{"compound": "antipolar orthorhombic (Pbca) HfO2 with Zr on 75% of the cation sites, with the dopants filling adjacent cation planes in turn, normal to the polar phase's a axis", "system": "stress-free, Zr24Hf8O64 cell", "method": "PBEsol", "min(a_pc, b_pc, c_pc) [Å]": 5.014, "median of the three pseudocubic lattice parameters [Å]": 5.065, "longest edge of the pseudocubic cell [Å]": 5.241}
{"compound": "surface reaction MoF3_ads → MoF2_ads + F_ads on single-crystal Mo(110)", "method": "rev-vdW-DF2", "remark": "this method missed its lab check", "forward barrier E_a,fwd, referenced to the adsorbed reactant [eV]": 0.35}
{"compound": "diamond-cubic Ge", "system": "aluminum–oxygen defect pair (Al_{Ge}–O_{i}), at the measured lattice, charge -1, atom: Ge with 1 O at 1.76 Å and 3 Ge at 2.42 to 2.43 Å, 1.8 Å from the defect", "method": "PBEsol ΔSCF on r2SCAN geometries", "remark": "such values missed their lab check; one k-point can split like atoms by about 0.3 eV; it made Ge-O's shifts about four times too small", "change in germanium 2p binding energy from its perfect-crystal value [eV]": -0.10}
{"compound": "3rd TS of Si-O scission in SiO2 wet etching (etchant H3PO4, water solvent, cluster model Si(OSiH3)(OH)F-OSiH3)", "system": "3 further explicit waters, etchant at 1 mol/L, associative path; at this point: Si-O breaks", "method": "B3LYP-D4/C-PCM", "Si–O distance to the leaving group [Å]": 2.284, "imag. freq. (abs. value) [cm^-1]": 127}
{"compound": "the gas-phase ligand exchange SiH3N(CH3)2 + AlH3 → SiH4 + AlH2(N(CH3)2)", "method": "PBE0-D3(BJ)//ωB97X-D3(BJ)", "remark": "not checked against measurements", "298 K reaction enthalpy [kJ/mol]": -55.3}
{"compound": "tetragonal LuNi4P2", "space_group": "P42/mnm", "system": "DFT-r2SCAN optimised crystal structure", "method": "r2SCAN + spin-orbit coupling", "resistivity–mean free path product for transport along a, constant-λ approximation [×10⁻¹⁶ Ω m²]": 21.1, "product of bulk resistivity and electron mean free path for current along c, with constant mean free path [×10⁻¹⁶ Ω m²]": 12.9, "ρλ (constant λ, from direction-averaged σ) [×10⁻¹⁶ Ω m²]": 17.4}
{"compound": "a free-standing (110) film of 8 cation layers cut from anatase (I41/amd) TiO2", "system": "bare", "method": "r2SCAN+rVV10", "remark": "not checked against measurements; the k-mesh can miss a band edge", "E_vac − E_VBM averaged over both surfaces [eV]": 7.30, "electron affinity χ (two-surface average) [eV]": 4.38, "calculated E_g (counting any surface states) [eV]": 2.92}
{"compound": "reduced-density amorphous InGaZnO4 (ρ = 5.24 g cm⁻³)", "system": "Ga atom (neighbours O at 1.80, 1.86 and 1.88 Å; H at 1.64 Å; nearest metal Zn at 2.98 Å; 1.64 Å from the defect) at an O vacancy holding two H (charge 0; as two H on metals; the missing O was bonded to 2 Ga and 1 Zn; nearest metals Ga at 1.7 Å, Ga at 1.9 Å, Zn at 3.4 Å, In at 3.9 Å and Ga at 4.1 Å)", "method": "r2SCAN", "remark": "not checked against measurements; a learned potential made the glass; with the core hole its sign may differ", "initial-state Ga 1s core-level shift (CLS) from the mean Ga binding energy in the defect-free film [eV]": 0.36, "defect-induced initial-state shift in the Ga 1s binding energy of the same atom [eV]": 0.75}
{"compound": "cubic RuAl", "space_group": "Pm-3m", "system": "iron at the ruthenium position (Fe_{Ru})", "method": "r2SCAN", "remark": "not checked against measurements", "Fe impurity formation energy, referenced to bulk Fe and bulk Ru [eV]": 0.43}
{"compound": "conversion of surface-bound cyclo[C(CH(CH3)2)CH(O)CHC(CH3)CHCH] to cyclo[C(CH(CH3)2)CH(O)CHC(CH2)CHCH] by O adatoms, with OH* as co-product, on Ru(0001)", "method": "harmonic transition-state theory on r2SCAN+rVV10//rev-vdW-DF2", "remark": "the same calculation in rev-vdW-DF2 missed its lab check on barriers", "log10 of the forward rate constant in s⁻¹ at 200 °C, per site at unit coverages": -0.5, "log10 of the forward rate constant in s⁻¹ at 300 °C, per site at unit coverages": 1.8, "log10 of the forward rate constant in s⁻¹ at 400 °C, per site at unit coverages": 3.5, "log10 of the backward rate constant in site⁻¹ s⁻¹ at 300 °C and unit coverages": 2.8}
{"compound": "rhombohedral YOF", "system": "ruthenium at the yttrium position (Ru_{Y})", "method": "r2SCAN with HSE06 band edges", "remark": "a further charge may be stable", "highest stable charge q [e]": 3, "lowest stable charge state [e]": -3}
{"compound": "gas-phase oxidative addition Mo(CH2CHCH2)Cp(CO) + H2 → MoH2(CH2CHCH2)Cp(CO)", "method": "ωB97X-D3(BJ)", "H···H separation in the product (cleaved bond) [Å]": 2.91, "Mayer bond order of the broken H–H bond in the product": 0.00, "Mo-H distance in the product (new bond) [Å]": 1.67, "product Mayer bond order for the newly created Mo–H bond": 0.77, "Hirshfeld (stockholder) charge of molybdenum in the product [e]": 0.38}